{"compound": "clean NiSi(010) (Pnma setting, b the shortest axis)", "system": "surface Si atom (bonded to 4 Ni and Si, and to C of the adsorbate; 0.1 Å above the adsorbate-free surface's top heavy atom) beside intact adsorbed MgCp2, surface coverage 0.89 nm⁻²", "method": "r2SCAN+rVV10", "remark": "the thin slab distorts; the surface is metastable, as it has a lower form; partly dissociated, with a bond stretched by over 18%; at best metastable, as a reacted form is lower", "min. Si-Ni bond distance [Å]": 2.29, "Si-Ni bond length (max) [Å]": 2.43, "Si–Si bond length [Å]": 2.52, "r(Si_surf–C_ads) [Å]": 2.00}